First-principles data

In₂CaO₄ in Fd-3m, #227
functional: SevenNet-l3i5+D3(BJ) (machine-learned potential)
min. optical phonon freq. at Γ (imag. as negative): 86.81 cm-1